Task: estimate the HSE06 hybrid DFT result for substitutional yttrium on the niobium site in rock-salt NbC (space group Fm-3m, #225) (substitution level 1/27).
Answer: DOS within ~0.4 eV of E_F 0.287 states/eV per atom

Task: estimate the DFT-LDA result for substitutional tin on the bismuth site in Ba2 Bi1 (space group I4/mmm, #139) (10% Sn substitution).
Answer: DOS within ~0.4 eV of E_F 0.533 states/eV per atom

Q: What does r2SCAN meta-GGA give for substitutional aluminum on the tin site (6-fold site) in Ru1 Sn3 Sr1 (space group I4mm, #107) (substitution level 1/15) (remark: doubtful: the cells may differ in a second way, such as a distortion that only some of them made, so their differences needn't come from the stated change)?
A: The DOS within ~0.4 eV of E_F is 0.550 states/eV per atom.

Q: What does r2SCAN meta-GGA give for substitutional germanium on the antimony site in Al2 As1 Sb1 (space group C2/m, #12) (substitution level 1/18)?
A: The DOS within ~0.4 eV of E_F is 0.334 states/eV per atom.